Computed values

With PBEsol, we obtain for ordered Mg0.5Cd0.25Zn0.25O in P4/mmm (+1.5% isotropic strain within the (001) plane) a strain along the (001) plane normal of -1.279 %. With PBEsol, we obtain for TaCoW2 in F-43m (remark: not the ground state) a frequency of the lowest Γ-point optical mode (negative values denote imaginary frequencies) of 143.6 cm^-1. Calculations on BaPI in Cc with PBEsol yield a volume of 34.8 A^3/atom. Calculations on ordered Hf0.5Ti0.5Si in P21/m (shear strain of +3.38% between the [010] and [100] directions) with CHGNet 0.3.0 (machine-learned potential) yield a strain energy per atom of 2.360 meV atom⁻¹ and a tangential stress of 1.352 GPa.